Computed values

## H-covered Si(110) surface, apart from the reacting sites, reaction GeH3Cl(g) → GeH3* + Cl* (dissociative adsorption) at two bonded surface atoms (bare Si and bare Si), 1.25 nm² cell
r2SCAN+rVV10 results
remark: this method missed its lab check on barriers
activation barrier (from the adsorbed state): 0.08 eV
transition-state energy (relative to the separated reactants): -0.45 eV
reverse barrier: 2.36 eV
overall barrier (largest rise from any state to a later one): 0.08 eV

## amorphous SiO2 with 4.1 OH per 100 Å² of surface, reaction C5H13O2Si* + H* → C3H8 + C2H6O2Si* at a full inhibitor layer of trimethoxy(propyl)silane (bound by Si(nPr)(OMe)3 + H* → SiC5H13O2* + CH4O; 2.8 per nm²), 1.45 nm² cell
ωB97M-V//r2SCAN+rVV10 results
remark: r2SCAN+rVV10 missed its lab check on layers' densities and losses; a higher saddle may lie on the way; one patch of a glass that a learned potential made; the slab has a lower form
activation barrier: 2.79 eV

## β-Si3N4(0001) slab capped with 6.0 NH2/nm² and 6.0 NH/nm², etch step (*N)2(*NH)Si(SH) + H2O(g) → (*N)2(*NH)Si(OH) + H2S(g) (H2O replacing SH), 1.50 nm² cell
HSE06-D3(BJ)//r2SCAN+rVV10 with a CCSD(T) cluster correction results
remark: r2SCAN+rVV10 missed its lab check on barriers; a higher saddle may lie on the way
activation barrier (from the adsorbed state): 1.96 eV
transition-state energy (relative to the separated reactants): 1.59 eV
reverse barrier (from the adsorbed products): 2.59 eV

## otherwise clean Si(111)-(2×2) with adatoms, reaction Cl* + H* → HCl(g) (recombinative desorption) at an adatom and the nearest rest atom (Si-Cl and Ge-H), 1.54 nm² cell
r2SCAN+rVV10 results
remark: this method missed its lab check on barriers
activation barrier: 1.95 eV
reverse barrier (from the adsorbed products): 0.06 eV
overall barrier (largest rise from any state to a later one, desorption included): 2.22 eV